DFT results

* MoO2Cl2 adsorbed on the clean Al(111) surface, non-dissociative adsorption, θ = 0.91 nm⁻²: vdW-DF2 (remark: the slab relaxes otherwise than in r2SCAN+rVV10; partly dissociated, with a bond stretched by over 18%; at best metastable, as a reacted form is lower in r2SCAN+rVV10) shortest bond length between an Mo atom of the adsorbate and an Al atom of the surface 2.54 Å